W₆₀Zr₂₄B₁₆ metallic glass; r2SCAN (remark: a learned potential made the glass); density (d) 13.624 g cm⁻³; CN_avg 12.187; average bond length 2.866 Å; ΔE_form 0.146 eV per atom
amorphous Ge6Te77S17; r2SCAN+rVV10 (remark: a learned potential made the glass); density (d) 5.188 g cm⁻³; Young's modulus (Y) 18.279 GPa; CN_avg 2.297; average bond length 2.677 Å; ΔE_form 0.062 eV per atom
a-ZnO–GeO₂–SnO₂ (50 mol% ZnO, 26 mol% GeO₂, 24 mol% SnO₂); r2SCAN+rVV10 (remark: a learned potential made the glass); density (d) 5.521 g cm⁻³; Young's modulus (Y) 96.379 GPa; avg. CN of cations 4.708; average bond length 1.963 Å; ΔE_form -1.687 eV per atom
a-Se₆₃Sb₂₃Ge₁₄; a learned potential; mass per unit volume 4.650 g cm⁻³; atom density 31.848 atoms/nm³